First-principles data

We ran r²SCAN on r²SCAN+rVV10 geometries on an unsupported 12-cation-layer (011) slab cleaved from ferroelectric o-Hf0.5Zr0.5O2 (Pca21) (P ∥ c, alternating Hf/Zr planes, unpassivated) (remark: not checked against measurements) and found that its energy of the crystal that it was cut from relative to the bulk monoclinic (P21/c) phase is 54.6 meV per cation.